First-principles data

compound & symmetry & system & functional & remark & substitution energy [eV] \\
\hline
Fe2Ni & Immm & Al-on-Ni substitution (Al(Ni)), 1 in 9 & PET-OMat-S (machine-learned potential) & - & -0.73 \\
rhombohedral Ca3SiO5 & - & S-on-O substitution (S(O)) (site 1 of 9), 1 in 15 & optB88-vdW & doubtful: it includes the strain energy of another functional's geometry & 3.45 \\
TaMoSe4 & P-6m2 & As-on-Se substitution (As(Se)) (next to 3 Ta), 1 in 16 & DFT (LDA) & doubtful: it includes the strain energy of another functional's geometry & 1.69 \\
Si4GeC3 & P-43m & N-on-Ge substitution (N(Ge)), 1 in 4 & DFT (LDA) & doubtful: it includes the strain energy of another functional's geometry & -5.22 \\